[TASK on r²SCAN geometries] Zr-doped InGaZnO4 (R3m, 6.25% of Ga sites, 7.7×10²⁰ cm⁻³), crystal with Ga and Zn in separate layers, periodic array of neutral dopants, at the undoped r2SCAN lattice, no spin-orbit coupling (remark: not checked against measurements): ΔEV on doping (host-core aligned) = -0.028 eV, spectral weight PKm(k) of the valence band edge state = 96 %, zirconium character of the valence band edge = 0.1 %, ΔE_CBM (doped minus undoped, host cores aligned) = 0.009 eV, unfolded spectral weight of the conduction band minimum = 98 %, CBM weight on Zr = 0.5 %
[ωB97M-V//r²SCAN+rVV10] AlN(0001) surface terminated by NH2 on three quarters of the top Al and by NH3 on the remaining quarter, dichlorobis(cyclopentadienyl)hafnium adsorbed, 1.00 nm² cell (remark: not checked against measurements; the polar slab has an unscreened field): adsorption energy for molecular (undissociated) adsorption, negative if favorable = -0.88 eV
[r²SCAN on r²SCAN+rVV10 geometries] bare CoSi2(111) slab whose topmost trilayer is Si–Co–Si, reacted F2 (split into 2 × F (on Si)), coverage 0.91 per nm² (remark: other products may be lower): work function Φ of the adsorbate/substrate system = 5.45 eV
[DFT (r2SCAN)] interstitial O segregated to the RuAl(110)/WC-structured TaN(0001) interface with Ta termination of the TaN, one solute atom per 1.51 nm², matched at 6:10 surface cells, rotated by 24.7°, TaN strained by 1.6% and -0.5% (remark: not checked against measurements; an idealized interface, with no sites tried inside the TaN; its electronic state is unsure; the host has moments that may be an artifact; the conductor would break within itself first): E_seg^FS, interstitial solute from bulk RuAl to the TaN fracture surface (negative = bound) = -4.74 eV
[rev-vdW-DF2] nitrogen adatom on the silicon-terminated Mo5Si3(110) surface: net charge of the adsorbed species by Bader analysis = -1.52 e, ΔΦ_ads at an area of 1.01 nm² per adsorbate = 0.06 eV, largest harmonic frequency of the adsorbed species = 540 cm-1
[DFT (r2SCAN)] amorphous In-Ga-Zn oxide (In:Ga:Zn = 4:1:1), O atom (bonded to 4 In; 3.85 Å from the defect) at interstitial H (charge -1; as a hydroxyl; nearest metals In at 2.4 Å, Zn at 2.6 Å, In at 2.8 Å, In at 2.8 Å and In at 3.1 Å) (remark: such values missed their lab check; a learned potential made the glass; metals trap two of the electrons, and in HSE06 such forms are almost never as stable as charge +1; includes a lasting rearrangement of the glass): C_Q(¹⁷O) = -2.90 MHz, electric field gradient asymmetry parameter = 0.33
[rev-vdW-DF2] Si(110), with one H on each top Si atom, band of the antisymmetric C-H stretch of CH3 bonded to Si (6 modes per cell) at the reacting site after the step Si-H* + SiMe3(NMe2) → Si-SiMe3* + HNMe2, 1.3 nm² cell (remark: not checked against measurements; the product may have lower forms): IR band intensity per simulation cell (electric field along the surface normal) = 14 km/mol
[HSE06 on r²SCAN+rVV10 geometries] vacancy-compensated Gd-doped Pca2₁ ZrO2, Gd on 6.25% of cation sites and vacancies on 1.56% of O sites, stress-free, one quasi-random Zr30Gd2O63 cell, lowest unconstrained path found for polarization reversal in 32 formula units (remark: not checked against measurements): polarization reversal barrier = 15.1 meV per formula unit